Computed values

The (110) surface of In3NP2 (space group Cmc21) (3.8 Å film) was studied in vdW-DF-C09 (remark: doubtful: it includes the strain energy of another functional's geometry), where its specific surface energy equals 0.70 J m-2. Within r2SCAN+SOC, the (001) zirconium disulfide surface (space group Fd-3m) (12.9-Å-thick slab) (remark: doubtful: it includes the strain energy of another functional's geometry) is found to have a specific surface energy of 0.55 J m-2. Within PBEsol, the (100) SrCuCrAs2 surface (space group I-4m2) (8.0-Å-thick slab) is found to have a specific surface energy of 0.90 J m-2. Within r2SCAN+rVV10, the (110) Ra2PbTeO6 surface (space group Fm-3m) (9.2-Å-thick slab) is found to have a specific surface energy of 0.96 J m-2. the (100) Co3Pt surface (space group I4/mmm) (7.2-Å-thick slab) was studied in HSE06 (remark: doubtful: it includes the strain energy of another functional's geometry), where its specific surface energy equals 1.62 J m-2. Within r2SCAN, the (100) surface of Sr2PbGe2 (space group Cmmm) (6.0 Å film) is found to have a specific surface energy of 0.79 J m-2. the (001) Mg2PdAu8 surface (space group C2/m) (6.2-Å-thick slab) was studied in PET-OMAD-S (machine-learned potential), where its specific surface energy equals 1.25 J m-2. the (101) TiPd3Zn2 surface (space group P4/mmm) (11.0-Å-thick slab) was studied in r2SCAN, where its specific surface energy equals 1.77 J m-2.